First-principles data

When the band of the Si-O stretch of O bonded to Hf and Si (mixed with the bend of OH bonded to Hf and Si; one mode per cell) at the reacting site after the step O-H* + HfCl4 → O-HfCl3* + HCl on α-quartz SiO$_{2}$(10$\bar{1}$0) with 7.6 vicinal SiOH/nm² (1.3 nm² cell) is calculated with GGA-PBEsol (remark: the product may have lower forms), the mean bond distance of the stretching bonds is 1.606 Å. When a P dopant on a Si site next to a Ti dopant on a Si site in 4H-silicon carbide (4H polytype, charge 0, spin 1/2, on the quasi-cubic site of Si and the quasi-cubic site of Si, about C1 symmetry, nucleus: Si with 4 C at 1.87 to 1.90 Å, 3.03 Å from the atom with the most spin) is calculated with DD-PBE0 on HSE06 geometries, the net spin within the atom's Voronoi cell is 0.013 electrons.